| formula | symmetry | theory | mass density [g/cm^3] | energy relative to the most stable decomposition products [meV/atom] | cohesive energy per atom [eV atom⁻¹] |
|---|---|---|---|---|---|
| rhombohedral InAl₃B₄O₁₂ | #155 | DFT (r2SCAN) | 4.07 | 9 | 6.36 |